First-principles data

We ran r²SCAN on orthorhombic K2PdSe2 in Immm and found that its calculated band gap is 1.04 eV.
When orthorhombic HfNb2C3 in Immm is calculated with r²SCAN, the magnetic moment is 0.00 μB/atom.
We ran r2SCAN+rVV10 on orthorhombic Cd3Zn2TeS4 in Imm2 and found that its bulk modulus is 61 GPa.
We ran r²SCAN on the (0001) facet of trigonal barium zincate (BaZnO2) in P3121 and found that its surface energy is 0.92 J/m2.
We ran HSE on PNF2 in Cmc21 and found that its calculated band gap is 7.68 eV.
We ran RPBE on a rhombohedral Li6Al(0001) slab in R-3m (remark: on (0001), with the saddle 1.47 eV below the gas) and found that its barrier to splitting gaseous CO2 in RPBE is 0.00 eV.
When LiBaN in Pnma is calculated with r²SCAN, the density is 4.72 g/cm³, the energy above competing phases is 25 meV/atom and the cohesive energy is 3.32 eV/atom.
When Sr2Ga2O5 in Pbca is calculated with DD-r2SCANH with spin-orbit coupling, the calculated band gap is 6.35 eV.
We ran r2SCAN+rVV10 on LaCu in Pnma and found that its shear modulus is 14 GPa and its Young's modulus is 39 GPa.
We ran PBE0 on rhombohedral Sr3Ga2O6 in R-3 and found that its calculated band gap is 5.18 eV.
When La17MnSn6O36 in P1 is calculated with r²SCAN, the shear modulus is 34 GPa and the Young's modulus is 91 GPa.
We ran r2SCAN+U on monoclinic CuZn7Ni8O16 in C2/m and found that its bulk modulus is 199 GPa.
We ran r²SCAN on triclinic Zr48CoSi15 in P1 (remark: the magnetic order is undecided) and found that its largest atomic moment is 1.07 μB, its magnetisation is 0.00 T, its size of the spin polarisation at Fermi level is 1 % and its lead of parallel spins over the best other order is 1 meV per magnetic atom.
When trigonal CaCd2Sb2 in P-3m1 is calculated with the study of doping limits (r2SCAN+rVV10, against HSE06's band edges), the n-type doping limit below the conduction-band bottom is 0.15 eV, the p-type doping limit above the valence-band top is -0.73 eV and the lower doping limit is -0.73 eV.
When a dilute Ta solute in Hf3Zr2N4 in C2/m is calculated with r²SCAN, the heat of solution of Ta is 0.97 eV, the heat of solution of Ta at saturation is 0.97 eV and the change of volume by one atom of Ta is -3.5 Å³.
We ran QSGW on cubic ordered In0.875Al0.125As in F-43m and found that its calculated band gap is 0.78 eV.
When tetragonal Li4UO5 in I4/m is calculated with r²SCAN, the shear modulus is 55 GPa and the Young's modulus is 137 GPa.
We ran r²SCAN on tetragonal LaUO4 in I41/amd and found that its formation energy is -3.68 eV/atom.
When a trigonal Na8Tl7PbNi8F48(10-11) slab in P312 is calculated with r²SCAN, the surface energy is 0.45 J/m2.
When Heusler Au2ZrIn is calculated with r²SCAN, the density is 12.85 g/cm³ and the states at Fermi level is 0.31 per eV per atom.
When monoclinic Pb2Cu(BO3)2 in P21/c is calculated with r²SCAN, the volume is 12.7 Å³/atom.
When VP4 in C2/c is calculated with r²SCAN, the volume is 16.6 Å³/atom.
When Rb2Ta15O32 in R-3 is calculated with r²SCAN, the largest atomic moment is 0.06 μB, the magnetisation is 0.02 T, the size of the spin polarisation at Fermi level is 99 % and the lead of parallel spins over the best other order is 9 meV per magnetic atom.
We ran HSE on orthorhombic In2AlN3 in Cmc21 (anion: N) and found that its energy of hydrolysis to NH3 is -1.18 eV per H₂O.
When monoclinic CrAl35As18P18 in Pm is calculated with r2SCANh (remark: the magnetic order is undecided), the largest atomic moment is 2.95 μB and the magnetisation is 0.02 T.
We ran the study of a defect in DD-RSH-CAM (with r2SCAN's lattice and size correction) on the point defect O_{Ba} in Ruddlesden-Popper Ba2ZrO4 and found that its defect's acceptor level by DD-RSH-CAM, above the valence-band top is 0.95 eV and its defect's deepest level by DD-RSH-CAM, from the nearer band edge is 2.58 eV.
We ran r²SCAN on the point defect V_{Zn}^0 in orthorhombic CaAu10Zn2 in Fmmm (Zn-rich conditions) and found that its formation energy is 0.93 eV.
We ran r²SCAN on an orthorhombic La3Pd4Zn4(001) slab in Immm and found that its surface energy is 1.08 J/m2.
We ran r²SCAN on an orthorhombic Ba3Cu4Sb4(121) slab in Immm and found that its work function is 3.29 eV.
When a hexagonal Ta2Co3Si(10-10) slab in P63/mmc is calculated with r²SCAN, the work function is 4.96 eV.
When rhombohedral Y16Hf15AsO56 in R-3m is calculated with HSE, the calculated band gap is 1.21 eV.
We ran r2SCAN+rVV10 with the RPA's correction on the point defect V_{Cu}^0 in chalcopyrite copper gallium telluride in I-42d and found that its energy of a vacancy of Cu with the RPA's correction is 0.47 eV.